Computed values

crystal & symmetry & case & theory & remark & result \\
\hline
Ir1 Ru5 Ti8 & #1 & - & r²SCAN & doubtful: the average over energy may be far from the value at the Fermi level itself, and can even change the other way & density of states within about 0.4 eV of the Fermi level 0.631 states/eV per atom \\
Co2 Sc5 Te1 & #69 & vanadium-for-scandium substitution (4-fold site), 1 in 20 & PBEsol & - & substitution energy 0.40 eV \\